clean monoclinic HfO2(-111) slab, Hf atom (in C4H12HfN2; bonded to 2 N, and to 3 O of the surface) of the adsorbed product of the step Hf(NMe2)3* → Hf(NMe2)2* + NMe2* (earlier: Hf(NMe2)4 dissociates at its bond to NMe2), at a coverage of 0.76/nm²
functional: r²SCAN ΔSCF on r²SCAN+rVV10 geometries
remark: its lab check passed, but had no case like this; the product may have lower forms; less sure for a transition metal in a compound
hafnium 4f7/2 core-electron binding energy shift (ΔCEBE) from the same level in the substrate: -0.76 eV
ΔBE_initial(Hf 4f7/2) vs. substrate peak: -0.79 eV
final-state contribution to the Hf 4f7/2 core-level shift relative to the substrate peak: 0.03 eV